Simulation summary

1. CsBrF6 (R-3): PW91 (remark: doubtful) hole mass (harmonic mean over directions) 4.707 m_e
2. ordered AlAs0.5Sb0.5 (P-4m2), P = 1 GPa: PBEsol hole mass (harmonic mean over directions) 0.192 m_e
3. wurtzite AlN (P63mc): WC hole mass (harmonic mean over directions) 0.681 m_e
4. AlAs: r2SCAN hole mass (harmonic mean over directions) 0.264 m_e
5. HfPdSi (F-43m): PBEsol hole mass (harmonic mean over directions) 0.533 m_e, shear modulus (Hill average) 64.91 GPa, Young's modulus (Hill average) 171.6 GPa, elastic constant C11 219.5 GPa, elastic constant C12 130.5 GPa
6. antifluorite Rb2S: r2SCAN+D4 (remark: doubtful) hole mass (harmonic mean over directions) 2.801 m_e
7. ScInAlN3 (P3m1): LDA (VWN) hole mass (harmonic mean over directions) 0.706 m_e
8. AlGaP2 (P-4m2): PBEsol hole mass (harmonic mean over directions) 0.269 m_e, shear modulus (Hill average) 49.18 GPa, Young's modulus (Hill average) 124.0 GPa, elastic constant C11 161.6 GPa, elastic constant C12 34.19 GPa